Simulation summary

orthorhombic Sn2CuNiPd4 (No. 47) by DFT-LDA -> density of states within about 0.4 eV of the Fermi level 0.407 states/eV per atom
Ni2Se3 (R-3c), neutral Se vacancy, 30-atom cell by vdW-DF-cx -> density of states within about 0.4 eV of the Fermi level 0.657 states/eV per atom
Ba8Pt3Pd2 (C2/m), neutral Pd-on-Pt antisite (site 2 of 2), 26-atom cell by HSE -> density of states within about 0.4 eV of the Fermi level 0.448 states/eV per atom
CuZn2Al (I4/mmm), neutral Cu vacancy, 36-atom cell by r²SCAN -> density of states within about 0.4 eV of the Fermi level 0.308 states/eV per atom
orthorhombic Al4La (No. 71) by GGA-PBEsol -> density of states within about 0.4 eV of the Fermi level 0.493 states/eV per atom
tetragonal Ag3PdLa4 (No. 123), point defect Li_{Ag} (14-fold site), sublattice concentration 1/12 by r²SCAN -> density of states within about 0.4 eV of the Fermi level 0.919 states/eV per atom
SrMgAg (Pnma) by vdW-DF-cx -> density of states within about 0.4 eV of the Fermi level 0.570 states/eV per atom
trigonal Zr2S3 (No. 163), point defect Ta_{Zr} (site 2 of 3), sublattice concentration 1/16 by DFT-LDA -> density of states within about 0.4 eV of the Fermi level 0.474 states/eV per atom
monoclinic Zr3HfN4 (No. 12), point defect C_{N} (next to 1 Hf and 5 Zr), with 6.25% carbon by MGGAC -> density of states within about 0.4 eV of the Fermi level 0.316 states/eV per atom
TaMoCuAl8 (Cm), neutral Al vacancy (next to 8 Al, 2 Cu and 2 Ta), 33-atom cell by r²SCAN -> density of states within about 0.4 eV of the Fermi level 0.300 states/eV per atom
monoclinic Ti3Zr5N8 (No. 10), point defect Zr_{Ti}^0 (site 2 of 3), 32-site supercell by r2SCAN+D3(BJ)-ATM -> density of states within about 0.4 eV of the Fermi level 0.359 states/eV per atom
tetragonal PdIrLaAs2 (No. 129), point defect Sn_{As} (5-fold site), sublattice concentration 1/16 by r²SCAN (remark: doubtful: the differences between the cells may be largely numerical noise or rounding) -> density of states within about 0.4 eV of the Fermi level 0.426 states/eV per atom
LaYBi (I4/mmm) by r2SCAN+SOC -> density of states within about 0.4 eV of the Fermi level 0.919 states/eV per atom
Mg2Sc6N (Fm-3m), neutral N vacancy, 36-atom cell by r2SCAN+D3(BJ)-ATM -> density of states within about 0.4 eV of the Fermi level 1.080 states/eV per atom
hexagonal Mn3Ge (No. 194), point defect Be_{Ge}, with 8.33% beryllium by GGA-PBEsol -> density of states within about 0.4 eV of the Fermi level 1.221 states/eV per atom, spin polarisation near the Fermi level 40.30 %, net spin moment of the cell 48.13 μB, largest spin moment on one atom 1.507 μB
Sr4Zn (I4/mmm) by HSE12s -> density of states within about 0.4 eV of the Fermi level 0.959 states/eV per atom